DFT results

Ir3AuBi8 in R-3, 193Ir Mössbauer spectrum by r2SCAN+rVV10 => δIS (Ir, rel. to Ir metal) -0.54 mm/s
Nb2RhIr in P4/mmm, 193Ir Mössbauer spectrum by DFT-r2SCAN => δIS (Ir, rel. to Ir metal) 1.39 mm/s